Calculated properties

The (110) surface of CuZnO2 (Pmma) (7.9 Å film) was studied in DFT (PBEsol), where its average nearest-neighbor distance ⟨dNN⟩ equals 1.883 Å, its height difference between the highest and lowest nuclei in the film equals 5.965 Å and its smallest interatomic separation equals 1.857 Å.
the (112̄0) AlInN₂ surface (R3m) (8.2 Å film) was studied in DFT (PBE), where its CBM depth below vacuum equals 4.25 eV.
Within DFT (PBE), a neutral P vacancy (next to 3 Nb and 3 Ta) in TaNb2P3 (P-6m2) (24-atom cell, from the pure elements) is found to have a defect formation energy of 4.20 eV.
A sheet of NbSnS4 (P2/m) (1 layer) was studied in DFT (PBEsol), where its electron work function equals 5.78 eV.